Simulation summary

DFT-PBEsol gives VW₄N₅ (I4/m, no. 87) (lattice parameters set to Nb₄VN₅ values) a calculated VBM–CBM gap of 0.00 eV.

As measured, unstrained ZnO (wurtzite, P63mc) has a band gap of 3.37 eV. HSE06@PBE predicts that zinc(II) oxide (uniaxial strain ε = -1.6% along [11̄00]) has a calculated VBM–CBM gap of 2.44 eV.